Computed values

## NbNiAl$_2$ (P4/mmm, #123), Cd$_{Al}$ center, 1 in 16
rVV10 results
near-Fermi-level density of states (DOS, window half-width ≈ 0.4 eV): 0.416 states/eV per atom

## CrB-type niobium monoboride, (100)-oriented surface, 6.6 Å film
r²SCAN results
work function: 4.10 eV
experiment: NbB (Cmcm): work function = 3.61 eV (298 K)